Formula, Symmetry, Method, net magnetization [μB per atom]
TaTeS, No. 10, vdW-DF3-opt2, 0.0